Q: What does PBEsol on r2SCAN+rVV10 geometries give for V_O at the 180° (100) domain wall in orthorhombic Pca2_1 Hf₀.₅Zr₀.₅O₂ (wall: tetragonal pattern retained and polar layers in register, cation order: alternating planes along c, charge: +2, defect position: (0.25, 0.75, 0.25) in nonpolar parent cell, site: O (CN 3), wall area per defect: 51 Å², wall motion: O stays in its cation tetrahedron) (remark: not checked against measurements; depends on the cell's width)?
A: The barrier for the same area of wall without the defect is 0.294 eV.